compound  symmetry  system  method  remark  result
first transition state for Ti-O bond cleavage by F⁻ in the TiO2 cluster model Ti(OH)3-OTi(OH)3 in water  -  4 further explicit waters, etchant at 1 mol/L, a path on which the metal first binds the new group; at this point: Ti-F forms  B3LYP-D4/C-PCM  -  Ti-O distance (bond to the leaving group) 1.773 Å; magnitude of the imaginary frequency 106 cm-1; Ti-F distance (forming bond) 2.720 Å; angle between the forming bond and the bond to the leaving group 77 degrees
HfZrO4  Pc  Y on Zr's site, polar orthorhombic phase, Hf and Zr in alternate (001) planes, charge 0, spin 1/2, about C1 symmetry, nucleus: Hf with 7 O at 2.09 to 2.24 Å, 2.11 Å from the atom with the most spin  hybrid DFT (HSE06)  a lower, rearranged state exists  net spin on the atom (in its Voronoi cell) -0.011 electrons; net s spin on the atom (in its PAW sphere) -0.001 electrons; net p spin on the atom (in its PAW sphere) -0.001 electrons; net d spin on the atom (in its PAW sphere) -0.011 electrons
an N vacancy with added 2 F near the interface of SiO2 on the polar faces of GaN  -  1.3 Å into the GaN from interface 1, the Ga face, (0001), of GaN against SiO2  hybrid DFT (HSE06)  one site in one model  net spin moment (charge state -1) 0.00 μB
monoclinic zirconia  -  gallium–fluorine complex (Ga_Zr–F_O), charge +1, spin 1/2, on the O site with 3 Zr at a mean 2.09 Å, about C1 symmetry, nucleus: Zr with 7 O at 2.04 to 2.33 Å, 2.33 Å from the atom with the most spin  PBEsol on HSE06 geometries  a lower, rearranged state exists; the isotropic part is numerically unsure by about 3 MHz; the isotropic part lacks core polarization  isotropic ⁹¹Zr hyperfine coupling a 6.93 MHz
6-atom Zn cluster on the clean buckled-dimer Si(100)-p(2×2) surface  -  lowest-energy isomer identified, without surface reaction  DFT (PBEsol)  the same calculation in r2SCAN+rVV10 missed its lab check  binding energy per atom against isolated adatoms (positive if bound) 0.27 eV; energy to detach one atom as an isolated adatom 0.65 eV; energy per atom relative to the bulk metal -0.08 eV; binding energy per atom against free atoms (positive if bound) 1.66 eV; energy to split into adsorbed clusters of 4 and 2 atoms 1.03 eV; energy to split into adsorbed clusters of 3 and 3 atoms 1.24 eV
the reaction Ru(C2H5)Cp(CO)2* → Ru(C2H5)Cp(CO)* + CO* on Ru(10-15) precovered with 8.9 O per nm²  -  1.69 nm² cell  RPBE//rev-vdW-DF2  the layer has a lower arrangement that the search missed; the barrier may be too high, as the path starts above the reactants' lowest state; the layer rearranges into a higher form than its reference, and a lower one may exist; the search may have missed a lower arrangement of the layer; it binds differently on the clean surface  energy of the transition state less that on the clean surface, both relative to the gas 1.21 eV
bond scission step Ni(CH2CHCH2)2* → Ni(CH2CHCH2)(CH2CHCH)* + H* on the Ni/Si-terminated (111) facet of NiSi decorated with Ni adatoms at 7.8 nm⁻²  -  lateral cell area: 1.16 nm²  harmonic transition-state theory on RPBE//rev-vdW-DF2  the barrier may be far too high, as the path may not begin at the reactant's lowest pose; a lower path, on which other bonds change too, may exist; may be too fast, as any rise to the separated fragments isn't counted  log10 of the reaction probability per collision from the gas (300 °C) 0.0
short-circuited Rh(111)/Hf0.5Zr0.5O2(111)/Rh(111) capacitor with the film in the ferroelectric Pca2_1 phase  -  6 cation planes thick, ordered alloy, fcc Rh strained to fit the film, abrupt single-domain model, polarization counted from cubic fluorite, with 1/2 O removed and 1/2 N added for each outermost cation at its top interface, polarized toward the top interface, planes counted from the interface that the polarization points away from  r2SCAN+rVV10  not checked against measurements  mean cation Bader charge in cation plane 1 2.59 e; mean cation Bader charge in cation plane 2 2.67 e; mean cation Bader charge in cation plane 3 2.67 e; mean cation Bader charge in cation plane 4 2.67 e; mean cation Bader charge in cation plane 5 2.67 e; mean cation Bader charge in cation plane 6 2.49 e
substitutional Si on the W site in amorphous W50Si20N30  -  unweighted average over sites  RPBE on r2SCAN geometries  not checked against measurements; a learned potential made the glass; some hops don't start from their lowest state; sites were chosen for an easy hop of the host's atom  barrier to hop into a neighbouring W vacancy 0.62 eV
H_i in the interfacial region of Si4O5N2 on Si(001)  -  amorphous Si4O5N2 layer, 0.0 Å away from interface 1, bonded to 1 silicon atom(s) when the charge is +1 and 1 when it is -1  DFT (r2SCAN)  one site in one model; includes a wider rearrangement of the stack; its rebonding leaves an atom further out short of a bond; not converged with the cell's size; the same calculation in HSE06 missed its lab check  transition level above valence band of Si (0/-1) 0.39 eV
CH3CHNHCH3(ads) → CH3CNHCH3(ads) + H(ads) on CoSi2(110) with mixed Co/Si termination  -  -  optB88-vdW//rev-vdW-DF2  the same calculation in rev-vdW-DF2 missed its lab check  activation barrier from the adsorbed reactant 1.26 eV
amorphous In-Ga-Zn-O (In:Ga:Zn = 2:1:1)  -  Zn atom (bonded to 5 O; 3.70 Å from the defect) at an O vacancy with one H 2.1 Å away (charge -1; as H on metal; the missing O was bonded to 2 In and 1 Ga; the metals nearest to the vacant site are Ga at 1.5 Å, In at 1.7 Å, In at 2.3 Å, Ga at 3.8 Å and In at 3.9 Å)  LAK on r2SCAN geometries  such values missed their lab check; a learned potential made the glass; metals trap two of the electrons, and in HSE06 such forms are almost never as stable as charge +1  quadrupole coupling C_Q of ⁶⁷Zn -10.8 MHz
amorphous In-Zn oxide (In:Zn = 1:5)  -  O atom (neighbours Zn at 1.98 Å (which has 4 O), Zn at 2.05 Å (4 O), Zn at 2.05 Å (4 O), In at 2.22 Å (5 O); 2.46 Å from the defect) at an O vacancy (charge +2; the missing O was bonded to 1 In and 3 Zn; nearest metals Zn at 2.2 Å, In at 2.3 Å, Zn at 2.3 Å, Zn at 2.5 Å and Zn at 3.3 Å)  r2SCAN with half a core hole  such values missed their lab check; a learned potential made the glass  shift of the onset of the O K-edge absorption (relative to the same atom without the defect) -0.46 eV; shift of the centroid of the O K-edge absorption (relative to the same atom without the defect) -0.34 eV
Sn-doped polar orthorhombic ZrO2 (Pca2₁) with Sn on 6.25% of cation sites  -  (111) film, εxx = εyy = -2%, single SQS cell (Zr30Sn2O64), lowest unconstrained switching pathway found, 32 f.u. switched  DFT (r2SCAN)  not checked against measurements  switching barrier 24.5 meV per formula unit
amorphous HfO2/amorphous InGaZn4O7 heterostructure  -  Ga atom (bonded to 3 O at 1.86 to 1.92 Å and 1 N at 1.87 Å; bonded to the added N; 0.6 Å into the amorphous InGaZn4O7 from the interface) at an O vacancy with added N (charge -1; 0.9 Å into the amorphous InGaZn4O7 from the interface) in a stack  PBEsol ΔSCF on HSE06 geometries  atoms' shifts narrowly missed their lab check; one small model of the interface  core-level Ga 2p binding-energy shift (relative to the same atom without the defect) -0.42 eV; initial-state part of the Ga 2p shift (relative to the same atom without the defect) -0.22 eV; final-state (screening) part of the Ga 2p shift (relative to the same atom without the defect) -0.20 eV
near-interfacial O vacancy in the am-Al2O3/ZnO(11-20) heterostructure  -  2.3 Å from the interface 1 plane, in ZnO, coordinated to 4 Zn  DFT (r2SCAN)  one site in one model; one charge is only metastable; the same calculation in HSE06 missed its lab check  transition level above valence band of ZnO (+2/+1) 1.48 eV